rev-vdW-DF2 run on Hg1 I4 Pb2 in C2/m finished: bulk modulus B = 6 GPa
DFT (PBEsol) run on Br6 Li3 Lu1 in R3 finished: bulk modulus B = 24 GPa
PET-OMat-S (machine-learned potential) run on Ag1 Au1 Cu2 In4 Ni2 in Cm finished: bulk modulus B = 88 GPa
MACE-MPA-0 (machine-learned potential) run on Ga1 Mn6 Sn4 Zn1 in P6/mmm finished: bulk modulus B = 68 GPa